Computed values

polar orthorhombic ZrO2 (space group 29) with cation-site Sr at 6.25% and compensating O vacancies on 3.12% of the O sublattice, (111) film, ε_xx = ε_yy = -2%, single SQS cell (Zr30Sr2O62) by DFT-LDA (remark: not checked against measurements; the polar phase is strongly distorted) -> lattice parameter a 5.160 Å, b-axis length 5.027 Å, lattice parameter c 5.075 Å